Computed values

[HSE06] N_O defect near the interface between amorphous HfO2 and the amorphous InGaZn4O7 beneath it, interface 2, depth 2.8 Å into a-HfO2, CN(Hf) = 3, CN(Zn) = 1 (remark: one site in one model; a metastable level; includes a wider rearrangement of the stack; this method missed its lab check; includes rebonding): charge transition level above the a-InGaZn4O7 VBM for +3 → +2, at the fixed geometry of the initial charge state = 3.10 eV, E_relax after vertical transition (+3 → +2) = 1.56 eV, charge transition level above the a-InGaZn4O7 VBM for +2 → +3, at the fixed geometry of the initial charge state = 0.22 eV, E_relax after vertical transition (+2 → +3) = 1.31 eV, configuration coordinate displacement ΔQ for the +3/+2 transition = 5.7 amu^½ Å